[r2SCAN meta-GGA] RuY8 (P-62m, No. 189), neutral vacant Y site (11-fold site), 27-atom simulation cell: N(E) within ~0.4 eV of EF = 1.263 states/eV per atom
[GGA-PBEsol] L12 CuAu3, substitutional Rh impurity at the Au site, 1 of 24 replaced: N(E) within ~0.4 eV of EF = 0.304 states/eV per atom
[HSE06 hybrid DFT] RuCu3Al8 (Pm-3m): N(E) within ~0.4 eV of EF = 0.317 states/eV per atom
[mBEEF] YCa6Se8 (I4/mmm, No. 139), substitutional Ta impurity at the Ca site, 1 of 12 replaced: N(E) within ~0.4 eV of EF = 0.252 states/eV per atom
[r²SCAN+D3(BJ)] V2WTaS8 (P-6m2, No. 187), neutral vacant S site (site 4 of 4), 36-atom simulation cell: N(E) within ~0.4 eV of EF = 0.286 states/eV per atom, spin polarization near EF = -32.06 %, net spin magnetic moment per cell = 7.557 Bohr magnetons, largest on-site spin moment = 0.988 Bohr magnetons
[MN15-L] IrAl3 (P63/mmc), Ga substituting for Ir, 12.5% Ga (remark: doubtful): N(E) within ~0.4 eV of EF = 0.268 states/eV per atom
[v2-sregTM] ZnAg2AsS4 (I-4, No. 82), neutral antisite Ag on the As sublattice, 32-atom simulation cell: N(E) within ~0.4 eV of EF = 0.239 states/eV per atom
[r²SCAN+rVV10] A15 Mo3Ge (Pm-3n, No. 223), substitutional Co impurity at the Mo site, 1 of 24 replaced: N(E) within ~0.4 eV of EF = 0.515 states/eV per atom, spin polarization near EF = -1.10 %, largest on-site spin moment = 1.736 Bohr magnetons